At the r²SCAN+rVV10 level, C6H15ClN2O [P21] shows a bulk modulus of 14 GPa. According to r2SCAN, Fe$_{15}$Mn$_2$Sc$_2$ [R-3m] has a number of 3d electrons per scandium atom in filled states of 1.9, a centre of gravity of the occupied Sc 3d states with respect to the Fermi energy of -1.73 eV, a number of 3d electrons per manganese atom in filled states of 5.7, a centre of gravity of the occupied Mn 3d states with respect to the Fermi energy of -2.25 eV, a number of 3d electrons per iron atom in filled states of 6.8 and a centre of gravity of the occupied Fe 3d states with respect to the Fermi energy of -2.35 eV. According to r2SCAN, BeAlH5 [P21] has a density of states effective mass for electrons of 2.2 m₀, an electron effective density of states (Nc) at 300 K of 8.1e+19 per cm³, an energy separation to the next conduction band of 1.46 eV, a hole effective mass m$_h$* of 1.5 m₀, a m$_{dh}$* of 2.2 m₀ and a valence band effective density of states N$_v$ at 300 K of 8.2e+19 per cm³. At the r2SCAN level, La$_4$Rh$_3$Zn [Pmm2] shows a ⟨V$_{Bader}$⟩(La) of 23.5 Å^3, a ⟨V$_{Bader}$⟩(Rh) of 26.7 Å^3 and a ⟨V$_{Bader}$⟩(Zn) of 22.6 Å^3. According to r2SCAN, GaMoTiV [F-43m] has a net magnetization of 0.06 μB per atom. At the r2SCAN level, Ir$_4$SrY [F-43m] shows an unscreened Drude plasma energy of 3.39 eV, a lowest bulk plasmon energy of 7.09 eV, a localised surface plasmon Q factor (−ε$_1$/ε$_2$) for 633 nm light of 0.43, an α$_s$ (opaque sample) of 32 %, a visible transmittance T$_{vis}$ at a film thickness of 10 nm of 15 % and an average interband ε₂ between 800 and 2500 nm of 56. At the r²SCAN+U shifted to the HSE06 gap level, F$_7$MnYb [P2$_1$] shows a threshold energy for direct absorption of 1 per micrometer of 4.76 eV, a theoretical onset energy in excess of the band gap E$_g$ of 0.05 eV, a threshold energy for direct absorption of 10 per micrometer of 6.16 eV, a 589 nm absorption coefficient due to k-conserving transitions of 0.00 per μm and an ideal solar cell efficiency for a 0.5 μm thick absorber with direct absorption only of 0.0 %. At the r2SCAN level, F$_8$NpSrTl$_2$ [Pmmm] shows a saturation magnetization of 0.16 T. According to r2SCAN, AuLa$_2$O$_4$ [I4/mmm] has an interband imaginary permittivity ε″ at 0.5 eV of 0.00, an interband imaginary permittivity ε″ at 0.75 eV of 0.00, an interband imaginary permittivity ε″ at 1 eV of 0.00, an interband imaginary permittivity ε″ at 1.25 eV of 0.00, an interband imaginary permittivity ε″ at 1.5 eV of 0.01 and an interband imaginary permittivity ε″ at 2 eV of 0.04. According to r2SCAN, Ca$_2$Cu$_2$Rh [Immm] has a bulk modulus of 70 GPa. According to r2SCAN, Ba$_2$BrClH$_2$O$_2$ [P3m1] has an energy separation between the two highest valence bands of 0.00 eV. According to r2SCAN, ordered YSe$_{0.5}$S$_{0.5}$ [R-3m] has a theoretical electronic band gap of 0.00 eV. According to HSE06, MnPO$_4$ (manganic phosphate) [C2/c] has a theoretical smallest valence-to-conduction band separation at the same k-point of 3.31 eV. According to r2SCAN, IrRhVZn [F-43m] has an unscreened plasma frequency of 2.92 eV, a root mean square (RMS) electron velocity on the Fermi surface of 2.28 ×10⁵ m/s, a ρλ of 15.4 ×10⁻¹⁶ Ω m² and a current spin polarization of 84 %. At the r²SCAN shifted to the HSE06 gap+SOC level, Bi$_2$Ca$_2$Sr [P-3m1] shows an ordinary-ray index of refraction at a wavelength of 589 nm of 3.62 and a RI at 589 nm (along c) of 3.94. According to r2SCAN, MgAg2In2 [P-3m1] has an unscreened plasma frequency of 5.68 eV, a root mean square (RMS) electron velocity on the Fermi surface of 11.5 ×10⁵ m/s, a ρλ of 18.2 ×10⁻¹⁶ Ω m², a lowest free-carrier plasma energy of 5.41 eV, an ω$_p$,max of 6.18 eV and a product of bulk resistivity and mean free path (ρ$_{0λ}$) along the optimal axis of 15.6 ×10⁻¹⁶ Ω m². According to r2SCAN, Ag$_3$GaSn$_4$Sr$_2$ [P-4m2] has a partial DOS of Sr 4d states at E$_F$ per eV and Sr atom of 0.22, a partial DOS of Ag 4d states at E$_F$ per eV and Ag atom of 0.057, a partial DOS of Ga 4s states at E$_F$ per eV and Ga atom of 0.047, a partial DOS of Ga 4p states at E$_F$ per eV and Ga atom of 0.084, a partial DOS of Sn 5s states at E$_F$ per eV and Sn atom of 0.045 and a partial DOS of Sn 5p states at E$_F$ per eV and Sn atom of 0.38. At the r²SCAN+U level, Cu$_2$O$_6$RhSe [C2/c] shows a net magnetization of 0.10 μB per atom. According to r2SCAN, As$_2$PdTi$_6$ [P-62m] has a width of the energy range where the principal components of Re ε differ in sign of 0.00 eV and an average interband ε₂ between 800 and 2500 nm of 41. According to r²SCAN+rVV10, Ca2ZnSb2 [P21/c] has an average volume per atom of 27.7 Å3/atom. At the r²SCAN+U level, Ba3CaU2O9 [P-3m1] shows an average volume per atom of 16.8 Å3/atom. According to r2SCAN, Ag$_2$Al$_5$Sr [Immm] has a nearest-neighbour Ag–Al distance of 2.54 Å and a nearest-neighbour Sr–Ag distance of 3.28 Å. At the r2SCAN level, HfMnNaS$_4$ [Cm] shows an average volume per atom of 22.1 Å3/atom. According to r2SCAN, La2Ir4As3P [P-4m2] has an avg. Bader charge (La) of 1.61 e, an avg. Bader charge (Ir) of -0.68 e, an avg. Bader charge (As) of -0.09 e and an avg. Bader charge (P) of -0.22 e.